DFT results

Within HSE06 hybrid DFT, Sb on As's site in α-As2Te3 in C2/m (on the 4i site with 3 Te neighbours at a mean 2.67 Å) is found to have a shortest Sb–Te bond length, q = 0 of 2.78 Å and an off-center displacement of Sb (charge state 0) of 0.22 Å.